First-principles data

## Ti(NH)F2* + H* → Ti(NH)F* + HF* step on the (100) surface of TiN with mixed N/Ti termination
rev-vdW-DF2 results
remark: freeing the products takes more than this barrier; a reactant or product has no intact minimum
Ti–F distance in the transition state, breaking bond: 3.07 Å
length of the forming F-H bond in the transition state: 0.99 Å
transition-state imaginary-mode wavenumber with immobile slab atoms, sign dropped: 82 1/cm
Bader charge on the adsorbate in the transition state (net): -0.36 e
ZPE correction to the forward barrier: 0.08 eV